a shorted capacitor of wurtzite ZnO (0001) between IrAl(110) electrodes, 8 cation planes thick, CsCl-type IrAl strained to fit the film, abrupt single-domain model by PBEsol with a finer k-mesh on r²SCAN+rVV10 geometries (remark: the same calculation in HSE06 missed its lab check; the electrode is strained by up to 6.5%; an electrode reconstructed; a band edge is near the Fermi level in r2SCAN+rVV10, so carriers may spill into the film) → n-type Schottky barrier with polarisation pointing away from the interface -0.62 eV, Schottky barrier for electrons Φ_Bn (P toward the contact) -0.33 eV, hole Schottky barrier height with polarization pointing away from the interface 1.32 eV, Φ_p (P pointing toward the interface) 1.04 eV
Mo/o-Hf0.5Zr0.5O2/Mo stack in short circuit ((001)-oriented Pca2_1 film, (110)-oriented metal), film 8 cation planes thick, ordered alloy, bcc Mo coherently strained to the film, abrupt single-domain model, polarization relative to cubic fluorite, V for every outermost cation and 1/2 O added per outermost cation at the top interface, polarized away from the top interface by RPBE on r²SCAN+rVV10 geometries (remark: the same calculation in HSE06 missed its lab check; sensitive to spin) → n-type Schottky barrier with polarisation pointing away from the interface 1.97 eV, Schottky barrier for electrons Φ_Bn (P toward the contact) 1.29 eV, hole Schottky barrier height with polarization pointing away from the interface 2.20 eV, Φ_p (P pointing toward the interface) 2.88 eV
FE Hf0.5Zr0.5O2(111) (Pca2_1) between (111)-oriented iridium plates with no voltage across them, 6 cation planes thick, ordered alloy, fcc Ir strained to fit the film, abrupt single-domain model, polarization counted from cubic fluorite, with 1/2 N added for each outermost cation at its top interface, polarized toward the top interface by TASK on r²SCAN+rVV10 geometries (remark: the same calculation in HSE06 missed its lab check) → n-type Schottky barrier with polarisation pointing away from the interface 2.58 eV, Schottky barrier for electrons Φ_Bn (P toward the contact) 2.74 eV, hole Schottky barrier height with polarization pointing away from the interface 2.75 eV, Φ_p (P pointing toward the interface) 2.59 eV
wurtzite AlN(0001) capacitor with short-circuited Pt(111) electrodes, 8 cation planes thick, fcc Pt strained to fit the film, single domain, with 1/3 O added for each outermost cation at its top interface, polarized away from the top interface by r²SCAN+rVV10 (remark: the same calculation in HSE06 missed its lab check; an electrode reconstructed; an interface reacted) → n-type Schottky barrier with polarisation pointing away from the interface 3.32 eV, Schottky barrier for electrons Φ_Bn (P toward the contact) 3.47 eV, hole Schottky barrier height with polarization pointing away from the interface 1.61 eV, Φ_p (P pointing toward the interface) 1.47 eV
a shorted capacitor of polar (Pca21) ZrO2 (001) between Ti-ended TiN(111) electrodes, 8 cation planes thick, rock-salt TiN strained to fit the film, abrupt single-domain model, polarization counted from cubic fluorite, with 1/2 O removed and 1/2 N added for each outermost cation at its top interface, polarized toward the top interface by r²SCAN+rVV10 (remark: the same calculation in HSE06 missed its lab check; a band edge is near the Fermi level in r2SCAN+rVV10, so carriers may spill into the film; electrons in the film probably pin an interface's barrier) → n-type Schottky barrier with polarisation pointing away from the interface 0.85 eV, Schottky barrier for electrons Φ_Bn (P toward the contact) 0.19 eV, hole Schottky barrier height with polarization pointing away from the interface 3.58 eV, Φ_p (P pointing toward the interface) 4.24 eV
Ru/o-ZrO2/Ru stack in short circuit ((111)-oriented Pca2_1 film, (0001)-oriented metal), 6 cation planes thick, hcp Ru strained to fit the film, abrupt single-domain model, polarization counted from cubic fluorite, with 1/2 H added for each outermost cation at its top interface, polarized toward the top interface by PBEsol with a finer k-mesh on r²SCAN+rVV10 geometries (remark: the same calculation in HSE06 missed its lab check) → n-type Schottky barrier with polarisation pointing away from the interface 1.39 eV, Schottky barrier for electrons Φ_Bn (P toward the contact) 1.47 eV, hole Schottky barrier height with polarization pointing away from the interface 2.45 eV, Φ_p (P pointing toward the interface) 2.37 eV
a shorted capacitor of wurtzite Al0.67Sc0.33N (0001) between Pt(111) electrodes, 8 cation planes thick, ordered alloy with zigzag chains of the rarer cation, fcc Pt strained to fit the film, single domain, with 1/3 O added for each outermost cation at its top interface, polarized toward the top interface by PBEsol with a finer k-mesh on r²SCAN+rVV10 geometries (remark: the same calculation in HSE06 missed its lab check; an interface reacted) → n-type Schottky barrier with polarisation pointing away from the interface 1.35 eV, Schottky barrier for electrons Φ_Bn (P toward the contact) 0.72 eV, hole Schottky barrier height with polarization pointing away from the interface 1.22 eV, Φ_p (P pointing toward the interface) 1.84 eV
ferroelectric orthorhombic (Pca2_1) Hf0.5Zr0.5O2(001) sandwiched between RuAl(110) electrodes under short-circuit conditions, 8 cation planes thick, ordered alloy, CsCl-type RuAl strained to fit the film, abrupt single-domain model, polarization counted from cubic fluorite, with 1/2 O removed for each outermost cation at its top interface, polarized toward the top interface by TASK on r²SCAN+rVV10 geometries (remark: the same calculation in HSE06 missed its lab check) → n-type Schottky barrier with polarisation pointing away from the interface 2.03 eV, Schottky barrier for electrons Φ_Bn (P toward the contact) 1.99 eV, hole Schottky barrier height with polarization pointing away from the interface 3.33 eV, Φ_p (P pointing toward the interface) 3.37 eV
WZ Al0.86Sc0.14N(0001) between (0001)-oriented cobalt plates with no voltage across them, monodomain film with 8 cation planes and abrupt contacts, chemically ordered with the minority cation in zigzag chains, lattice mismatch taken up by straining the hcp Co by PBEsol on r²SCAN+rVV10 geometries (remark: the same calculation in HSE06 missed its lab check; an electrode reconstructed) → n-type Schottky barrier with polarisation pointing away from the interface 1.58 eV, Schottky barrier for electrons Φ_Bn (P toward the contact) 1.79 eV, hole Schottky barrier height with polarization pointing away from the interface 1.81 eV, Φ_p (P pointing toward the interface) 1.60 eV
ferroelectric orthorhombic (Pca2_1) ZrO2(001) sandwiched between CoAl(110) electrodes under short-circuit conditions, single-domain film of 8 cation layers, sharp interfaces, CoAl (CsCl structure) strained to the film lattice, P relative to cubic fluorite by RPBE on r²SCAN+rVV10 geometries (remark: the same calculation in HSE06 missed its lab check; the electrode is strained by up to 6.5%; sensitive to spin) → n-type Schottky barrier with polarisation pointing away from the interface 0.96 eV, Schottky barrier for electrons Φ_Bn (P toward the contact) 2.02 eV, Φ_p (P pointing toward the interface) 1.93 eV
short-circuited capacitor of tetragonal P4mm BaTiO3 (001) between a SrO-terminated SrRuO3(001) bottom electrode and an Au(001) top electrode, 17 cation planes, TiO2-terminated, cubic perovskite SrRuO3 and fcc Au electrodes strained to the film, abrupt single-domain model, P down after spontaneous switching from P up by HSE06 band edges on the r²SCAN+rVV10 line-up (remark: this method missed its lab check; sensitive to the k-mesh; a band edge is near the Fermi level in r2SCAN+rVV10, so carriers may spill into the film) → n-type Schottky barrier with polarisation pointing away from the interface 0.56 eV, Schottky barrier for electrons Φ_Bn (P toward the contact) 0.55 eV, hole Schottky barrier height with polarization pointing away from the interface 2.77 eV, Φ_p (P pointing toward the interface) 2.78 eV
short-circuited RuO2(100)/Hf0.5Zr0.5O2(001)/RuO2(100) capacitor with a polar Pca2_1 film and O-terminated electrodes, 8 cation planes thick, ordered alloy, rutile RuO2 strained to fit the film, abrupt single-domain model, polarization counted from cubic fluorite, with 1/2 O added for each outermost cation at its top interface, polarized away from the top interface by r²SCAN+rVV10 (remark: the same calculation in HSE06 missed its lab check; sensitive to spin; the film became distorted at an interface) → n-type Schottky barrier with polarisation pointing away from the interface 4.13 eV, Schottky barrier for electrons Φ_Bn (P toward the contact) 2.24 eV, hole Schottky barrier height with polarization pointing away from the interface 0.49 eV, Φ_p (P pointing toward the interface) 2.38 eV
Ru/o-HfO2/Ru stack in short circuit ((111)-oriented Pca2_1 film, (0001)-oriented metal), 6 cation planes thick, hcp Ru strained to fit the film, abrupt single-domain model, polarization counted from cubic fluorite, with 1/2 H added for each outermost cation at its top interface, polarized toward the top interface by r²SCAN+rVV10 (remark: the same calculation in HSE06 missed its lab check) → n-type Schottky barrier with polarisation pointing away from the interface 2.11 eV, Schottky barrier for electrons Φ_Bn (P toward the contact) 2.22 eV, hole Schottky barrier height with polarization pointing away from the interface 2.86 eV, Φ_p (P pointing toward the interface) 2.75 eV